1. ILuO4 [Pca21, orthorhombic]: r2SCAN+rVV10 O 2p electron count per atom (filled states) 4.9, occupied O 2p band center relative to the valence band maximum -2.86 eV
2. O6TeY2 [P212121, orthorhombic]: r²SCAN bulk modulus K 142 GPa
3. GeO6PdSb [C2/c, monoclinic]: HSE06 theoretical minimum direct energy gap 1.70 eV
4. Mn2TaZr [P4/mmm, tetragonal]: r²SCAN unscreened free-carrier plasma energy ħω_p 5.43 eV, minimum unscreened plasma energy over polarizations 5.36 eV, first (lowest) plasmon energy 20.15 eV, solar absorptivity of the opaque material 44 %, visible transmittance T_vis at a film thickness of 10 nm 14 %, hyperbolic spectral bandwidth Δ(ħω) 0.00 eV
5. MnF4 [P42/mnm]: r2SCAN+U+rVV10 formation enthalpy -2.4 eV atom⁻¹; vs expt.: MnF4 (phase not stated): formation enthalpy = -1108 kJ/mol (298 K)
6. AuCuS3Se [P21/m, monoclinic]: r²SCAN formation energy relative to the convex hull 40 meV/atom, cohesive energy (E_coh) 3.22 eV atom⁻¹, crystallographic density Dx 5.93 g/cm³, formation energy E_f calculated with spin–orbit coupling (SOC) -0.108 eV atom⁻¹
7. As4S7Sn [P21/m, monoclinic]: r2SCAN+rVV10 m* of holes at 23° from the normal to (100) 0.20 m_e, b-axis hole effective mass 0.35 m_e, hole eff. mass (9° from [10−1]) 0.69 m_e
8. BaNpO2(PO4)·H2O [P21/c]: r²SCAN crystallographic density Dx 5.51 g/cm³
9. AgAl2SiSr [Imm2, orthorhombic]: r²SCAN electric field gradient Vzz at Sr 1.52 ×10²¹ V/m², quadrupole asymmetry parameter for strontium 0.03, magnitude of e²qQ/h at the Sr site 11.2 MHz, position of the highest-frequency peak in the strontium NQR spectrum 1.87 MHz, electric field gradient Vzz at Ag -5.48 ×10²¹ V/m², quadrupole asymmetry parameter for silver 0.79
10. ZnScRhO4 [Imma]: r²SCAN CBM effective mass 0.62 m_e
11. CuFe4Rh15 [P4/mmm, tetragonal]: r²SCAN dNN(Fe–Rh) 2.65 Å, Rh–Rh nearest-neighbor distance 2.66 Å, dNN(Rh–Cu) 2.67 Å
12. LuCuSn [P63mc]: HSE06 theoretical band-gap energy 0.0 eV